chalcopyrite AgGaTe2, -0.75% [110] uniaxial strain
functional: MACE-MPA-0 (machine-learned potential)
remark: without LO-TO splitting
top zone-centre optical mode: 183 cm-1